Calculated properties

BrIRb<sub>2</sub> (R-3m) by hybrid DFT (HSE06) -> computed smallest direct band-gap energy E<sub>g</sub>,dir 4.88 eV
BrCoS (F-43m) by hybrid DFT (HSE06) -> computed smallest direct band-gap energy E<sub>g</sub>,dir 2.31 eV